rSCAN predicts that the neutral $\mathrm{Li_{i}}$ defect in ferroelectric LiNbO$_{3}$ (space group R3c) (40-atom cell, from the pure elements) (remark: doubtful: it includes the strain energy of another functional's geometry) has a formation energy of -0.7 eV.
DFT-r2SCAN gives a neutral W vacancy (site 2 of 7) in TaW7N8 (space group Pm) (32-atom cell, from the pure elements) a formation energy of -2.8 eV.
MS2 predicts that the neutral $\mathrm{V_{In}}$ defect (next to 4 As) in As$_{5}$Ga$_{4}$In$_{2}$Sb (space group P3m1) (36-atom cell, from the pure elements) (remark: doubtful: it includes the strain energy of another functional's geometry) has a formation energy of 2.6 eV.
DFT-PBE gives the neutral $\mathrm{V_{Li}}$ defect (site 2 of 2) in CdGa$_{2}$Li (space group P2/m) (24-atom cell, from the pure elements) (remark: doubtful: it includes the strain energy of another functional's geometry) a formation energy of 0.8 eV.